Q: What does DFT (LDA) give for a (100)-oriented surface of stannite Ag2CdGeSe4 (film thickness 8.8 Å) (remark: doubtful: it includes the strain energy of another functional's geometry)?
A: The specific surface energy is 0.7 J/m2.